Simulation summary

When LaGaTe2 in No. 26 is calculated with PET-OMat-S (machine-learned potential), the arithmetic mean of the Voigt and Reuss shear moduli is 28.65 GPa, the Hill Young's modulus EH is 71.23 GPa, the frequency of the highest optical mode at Γ in the computed cell is 177.6 cm⁻¹, the Poisson's ratio from the Hill-averaged bulk and shear moduli is 0.243, the vL (polycrystal) is 3.618 km s⁻¹ and the polycrystalline transverse sound velocity is 2.108 km s⁻¹.
We ran PET-OMat-S (machine-learned potential) on V6CN5 in No. 164 and found that its arithmetic mean of the Voigt and Reuss shear moduli is 143.7 GPa, its Hill Young's modulus EH is 369.4 GPa, its elastic constant C11 is 463.1 GPa, its elastic constant C12 is 189.8 GPa, its elastic constant C13 is 208.3 GPa and its elastic constant C33 is 445.3 GPa.
We ran GGA-PBEsol on CaZrPt2 in No. 123 and found that its arithmetic mean of the Voigt and Reuss shear moduli is 39.33 GPa, its Hill Young's modulus EH is 104.7 GPa, its elastic constant C11 is 154.6 GPa, its elastic constant C12 is 95.65 GPa, its elastic constant C13 is 68.84 GPa and its elastic constant C33 is 152.4 GPa.
We ran HSE06 hybrid DFT on CaPtPb2O6 in No. 65 and found that its arithmetic mean of the Voigt and Reuss shear moduli is 60.19 GPa, its Hill Young's modulus EH is 158.9 GPa, its Poisson's ratio from the Hill-averaged bulk and shear moduli is 0.320, its vL (polycrystal) is 5.040 km s⁻¹, its polycrystalline transverse sound velocity is 2.591 km s⁻¹ and its ΘD (elastic) is 360.1 K.
When MgZn4SeTe4 in No. 44 is calculated with PET-OMat-S (machine-learned potential), the arithmetic mean of the Voigt and Reuss shear moduli is 19.63 GPa, the Hill Young's modulus EH is 51.00 GPa, the Poisson's ratio from the Hill-averaged bulk and shear moduli is 0.299, the vL (polycrystal) is 3.712 km s⁻¹, the polycrystalline transverse sound velocity is 1.988 km s⁻¹ and the ΘD (elastic) is 214.5 K.
We ran PET-OMat-S (machine-learned potential) on Nb4Ir in No. 87 and found that its arithmetic mean of the Voigt and Reuss shear moduli is 63.85 GPa, its Hill Young's modulus EH is 173.3 GPa, its elastic constant C11 is 294.6 GPa, its elastic constant C12 is 151.7 GPa, its elastic constant C13 is 161.7 GPa and its elastic constant C33 is 278.4 GPa.
When V4B2SnGe in No. 187 is calculated with PET-MAD-S 1.6 (machine-learned potential), the arithmetic mean of the Voigt and Reuss shear moduli is 107.1 GPa, the Hill Young's modulus EH is 259.1 GPa, the elastic constant C11 is 262.2 GPa, the elastic constant C12 is 70.85 GPa, the elastic constant C13 is 104.9 GPa and the elastic constant C33 is 253.0 GPa.
We ran r2SCAN meta-GGA on Ag2Al2SeS3 in C2 and found that its arithmetic mean of the Voigt and Reuss shear moduli is 19.44 GPa, its Hill Young's modulus EH is 53.20 GPa, its frequency of the highest optical mode at Γ in the computed cell is 440.1 cm⁻¹, its mixing enthalpy with respect to I-42d AgAlSe2 and I-42d AgAlS2 is 3.378 meV per atom, its Poisson's ratio from the Hill-averaged bulk and shear moduli is 0.368 and its vL (polycrystal) is 4.707 km s⁻¹.
We ran PET-OMAD-S+D3(BJ) (machine-learned potential) on ordered Mg0.2Cd0.8O in No. 82 and found that its arithmetic mean of the Voigt and Reuss shear moduli is 18.96 GPa, its Hill Young's modulus EH is 53.84 GPa, its elastic constant C11 is 130.6 GPa, its elastic constant C12 is 97.53 GPa, its elastic constant C13 is 105.7 GPa and its elastic constant C33 is 125.4 GPa.
We ran MACE-MPA-0 (machine-learned potential) on MgCdHg2S4 in No. 6 and found that its arithmetic mean of the Voigt and Reuss shear moduli is 14.85 GPa, its Hill Young's modulus EH is 40.51 GPa, its frequency of the highest optical mode at Γ in the computed cell is 305.0 cm⁻¹, its mixing enthalpy with respect to Pmc21 MgHgS2 and Pmc21 CdHgS2 is 2.592 meV per atom, its Poisson's ratio from the Hill-averaged bulk and shear moduli is 0.364 and its vL (polycrystal) is 3.608 km s⁻¹.
We ran SevenNet-0 (machine-learned potential) on MgCdZn2Se4 in No. 111 and found that its arithmetic mean of the Voigt and Reuss shear moduli is 17.83 GPa, its Hill Young's modulus EH is 47.89 GPa, its elastic constant C11 is 62.99 GPa, its elastic constant C12 is 43.37 GPa, its elastic constant C13 is 44.10 GPa and its elastic constant C33 is 69.12 GPa.
We ran GGA-PBEsol on ordered Zr0.25Ti0.75S2 in No. 166 and found that its arithmetic mean of the Voigt and Reuss shear moduli is 31.02 GPa, its Hill Young's modulus EH is 76.99 GPa, its frequency of the highest optical mode at Γ in the computed cell is 371.5 cm⁻¹, its Poisson's ratio from the Hill-averaged bulk and shear moduli is 0.241, its vL (polycrystal) is 5.120 km s⁻¹ and its polycrystalline transverse sound velocity is 2.990 km s⁻¹.
We ran PET-MAD-S 1.6 (machine-learned potential) on Pd3In in No. 194 and found that its arithmetic mean of the Voigt and Reuss shear moduli is 42.60 GPa, its Hill Young's modulus EH is 115.7 GPa, its elastic constant C11 is 195.4 GPa, its elastic constant C12 is 111.2 GPa, its elastic constant C13 is 97.06 GPa and its elastic constant C33 is 218.9 GPa.
We ran PET-MAD-S 1.6 (machine-learned potential) on Fr4ZnAsP in No. 160 and found that its arithmetic mean of the Voigt and Reuss shear moduli is 3.23 GPa, its Hill Young's modulus EH is 9.08 GPa, its frequency of the highest optical mode at Γ in the computed cell is 395.7 cm⁻¹, its mixing enthalpy with respect to R-3m Fr4ZnP2 and R-3m Fr4ZnAs2 is 1.204 meV per atom, its Poisson's ratio from the Hill-averaged bulk and shear moduli is 0.406 and its vL (polycrystal) is 1.909 km s⁻¹.
When Ba2SbNbO6 in No. 12 is calculated with MACE-MPA-0+D3(BJ) (machine-learned potential), the arithmetic mean of the Voigt and Reuss shear moduli is 37.19 GPa, the Hill Young's modulus EH is 101.6 GPa, the Poisson's ratio from the Hill-averaged bulk and shear moduli is 0.366, the vL (polycrystal) is 5.324 km s⁻¹, the polycrystalline transverse sound velocity is 2.444 km s⁻¹ and the ΘD (elastic) is 328.1 K.
When Hg4SnSe5 in I4/mmm is calculated with MACE-MPA-0 (machine-learned potential), the arithmetic mean of the Voigt and Reuss shear moduli is 17.11 GPa, the Hill Young's modulus EH is 46.03 GPa, the elastic constant C11 is 86.22 GPa, the elastic constant C12 is 48.57 GPa, the elastic constant C13 is 36.69 GPa and the elastic constant C33 is 52.42 GPa.